Simulation summary

## uncovered (111) face of aluminum, surface Al atom (bonded to 9 Al, and to C of the adsorbate; 0.1 Å above the adsorbate-free surface's top heavy atom; one of 2 alike) beside the adsorbed product of the step W(CO)5* → W(CO)4* + CO* (earlier: W(CO)6 dissociates at its bond to CO), surface coverage 0.91 nm⁻²
r2SCAN+rVV10 results
remark: the product may have lower forms
shortest bond length Al-Al: 2.78 Å
longest bond length Al-Al: 2.92 Å
bond length Al-C (to the adsorbate): 2.01 Å